DFT results

We ran r2SCAN+D3(BJ)-ATM on Ca4Al2N (I41/amd) and found that its mean atomic volume is 23.5 Å^3/atom. When NbAu2 (I4/mmm) is calculated with HISS, the near-Fermi-level density of states (DOS, window half-width ≈ 0.4 eV) is 0.535 states/eV per atom.